Simulation summary

crystal	case	functional	remark	E<sub>B</sub>(In 3d) − ⟨E<sub>B</sub>(In 3d, defect-free film)⟩ [eV]
amorphous InGaZnO<sub>4</sub> generated with a cooling rate of 270 K/ps	In atom (with a share of the trapped electrons; neighbours O at 2.08, 2.13, 2.21 and 2.30 Å; nearest metal Zn at 2.96 Å; 1.92 Å from the defect) at an O vacancy (charge 0; the missing O was bonded to 2 In and 2 Zn; nearest metals Zn at 1.7 Å, In at 1.9 Å, In at 2.1 Å, Zn at 2.6 Å and Zn at 3.2 Å)	LAK ΔSCF on r²SCAN geometries	not checked against measurements; a learned potential made the glass	-0.23